Computed values

RPBE on r²SCAN geometries gives Cr dissolved in Ti5Si3 (P6_3/mcm) (chemical potentials bounded by the elemental phases or spontaneous vacancy formation, competing compounds not considered) (remark: the same calculation in r2SCAN missed its lab check) an equilibrium activation energy of diffusion by Ti vacancies, from its most stable site (Ti-rich) of 5.52 eV and an equilibrium activation energy of diffusion by Ti vacancies, from its most stable site (Si-rich) of 4.32 eV.
RPBE on r²SCAN geometries gives Y dissolved in TiSi2 (Fddd) (chemical potentials bounded by the elemental phases or spontaneous vacancy formation, competing compounds not considered) (remark: the same calculation in r2SCAN missed its lab check; this route is in doubt) an equilibrium activation energy of diffusion by Ti vacancies, from its most stable site (Ti-rich) of 7.68 eV and an equilibrium activation energy of diffusion by Ti vacancies, from its most stable site (Si-rich) of 5.59 eV.